Sb<sub>2</sub>Sc<sub>3</sub>Te, slab model of the (010) surface, around 12 Å thick, {110} surface in the parent cubic setting, substitutional Bi on the outermost Sb sites; DFT-PBEsol; density of electronic states g(E) within roughly 0.2 eV on either side of the Fermi level: 0.686 states/eV per atom
rhombohedral Bi<sub>2</sub>CaSc(10-10) slab (R-3m, rhombohedral), 12.2 Å thick; DFT-PBEsol (remark: doubtful); density of electronic states g(E) within roughly 0.2 eV on either side of the Fermi level: 0.426 states/eV per atom
tetragonal Ru<sub>2</sub>V<sub>3</sub> (P4/mmm, tetragonal); r2SCAN+rVV10; density of electronic states g(E) within roughly 0.2 eV on either side of the Fermi level: 1.053 states/eV per atom
Rh2AsSb (P21/c), (001) surface, 5.8 Å film; EV93; density of electronic states g(E) within roughly 0.2 eV on either side of the Fermi level: 0.717 states/eV per atom
WRuGe2 (Fm-3m), (110) surface, 6.5 Å film; DFT-HSE06; density of electronic states g(E) within roughly 0.2 eV on either side of the Fermi level: 0.697 states/eV per atom
tetragonal CaS<sub>2</sub>Y(110) slab (P4/mmm, tetragonal), 5.5 Å thick; DFT (LDA); density of electronic states g(E) within roughly 0.2 eV on either side of the Fermi level: 0.353 states/eV per atom
orthorhombic C<sub>3</sub>CrTaZr(010) slab (Imm2, orthorhombic), 8.9 Å thick; DFT-r2SCAN; density of electronic states g(E) within roughly 0.2 eV on either side of the Fermi level: 0.318 states/eV per atom; spin polarisation near the Fermi level: 44.08 %; maximum local spin moment: 2.417 Bohr magnetons
rhombohedral Al<sub>2</sub>HfSc<sub>4</sub>(0001) slab (R-3m, rhombohedral), 21.8 Å thick; r2SCAN+SOC; density of electronic states g(E) within roughly 0.2 eV on either side of the Fermi level: 1.079 states/eV per atom
ZrNb3Al2C2 (P3m1), (11-20) surface, 6.3 Å film; r2SCAN+rVV10; density of electronic states g(E) within roughly 0.2 eV on either side of the Fermi level: 0.636 states/eV per atom
monoclinic AgAl<sub>6</sub>Cu<sub>2</sub>Ni(010) slab (Cm, monoclinic), 4.1 Å thick; DFT (LDA) (remark: doubtful); density of electronic states g(E) within roughly 0.2 eV on either side of the Fermi level: 0.431 states/eV per atom
orthorhombic Ag<sub>3</sub>F<sub>2</sub>Se (Immm, orthorhombic); DFT-HSE06; density of electronic states g(E) within roughly 0.2 eV on either side of the Fermi level: 0.196 states/eV per atom
α-B<sub>2</sub>Mo(11-20) slab, 6.0 Å thick; DFT-PBEsol; density of electronic states g(E) within roughly 0.2 eV on either side of the Fermi level: 0.536 states/eV per atom
Mo4BSi (P4/mcc), (101) surface, 9.2 Å film; DFT-HSE06; density of electronic states g(E) within roughly 0.2 eV on either side of the Fermi level: 0.335 states/eV per atom
Fe<sub>2</sub>Si<sub>4</sub>Zr<sub>3</sub>, slab model of the (010) surface, thickness ≈ 8 Å, indices referred to the ordered cell, Co substituted for the outermost Fe; DFT-HSE06; density of electronic states g(E) within roughly 0.2 eV on either side of the Fermi level: 0.285 states/eV per atom; spin polarisation near the Fermi level: -2.61 %; maximum local spin moment: 2.268 Bohr magnetons
monoclinic Ag<sub>2</sub>SeTe<sub>2</sub>(010) slab (C2/m, monoclinic), 8.2 Å thick; HISS; density of electronic states g(E) within roughly 0.2 eV on either side of the Fermi level: 0.297 states/eV per atom
cubic AgCuInSc(110) slab (F-43m, cubic), 9.2 Å thick; DFT-PBEsol; density of electronic states g(E) within roughly 0.2 eV on either side of the Fermi level: 0.587 states/eV per atom
hexagonal Al<sub>3</sub>FeLa<sub>3</sub>Si<sub>2</sub>(10-10) slab (P-62m, hexagonal), 6.1 Å thick; DFT-PBEsol; density of electronic states g(E) within roughly 0.2 eV on either side of the Fermi level: 1.039 states/eV per atom; spin polarisation near the Fermi level: -23.68 %; maximum local spin moment: 0.938 Bohr magnetons
La2CuZnSi2 (P-6m2), (11-20) surface, 4.2 Å film; DFT-r2SCAN; density of electronic states g(E) within roughly 0.2 eV on either side of the Fermi level: 0.798 states/eV per atom
trigonal HfN<sub>2</sub>Ta(10-10) slab (P-3m1, trigonal), 7.7 Å thick; DFT-PBEsol; density of electronic states g(E) within roughly 0.2 eV on either side of the Fermi level: 0.529 states/eV per atom
orthorhombic Pd<sub>3</sub>PtW<sub>2</sub> (Pmm2, orthorhombic); MS0; density of electronic states g(E) within roughly 0.2 eV on either side of the Fermi level: 0.549 states/eV per atom
tetragonal Ag<sub>4</sub>ScY(101) slab (P4/mmm, tetragonal), 10.0 Å thick; DFT-HSE06; density of electronic states g(E) within roughly 0.2 eV on either side of the Fermi level: 0.392 states/eV per atom
cubic CrRh<sub>3</sub>(311) slab (Pm-3m, cubic), 4.5 Å thick; DFT-r2SCAN (remark: doubtful); density of electronic states g(E) within roughly 0.2 eV on either side of the Fermi level: 1.005 states/eV per atom; spin polarisation near the Fermi level: 46.51 %; maximum local spin moment: 2.261 Bohr magnetons
Ca2Rh2Sb (C2/c), (100) surface, 14.4 Å film; DFT-HSE06; density of electronic states g(E) within roughly 0.2 eV on either side of the Fermi level: 0.270 states/eV per atom
rhombohedral HfMgSn<sub>2</sub>(10-10) slab (R-3m, rhombohedral), 5.7 Å thick; HISS (remark: doubtful); density of electronic states g(E) within roughly 0.2 eV on either side of the Fermi level: 0.414 states/eV per atom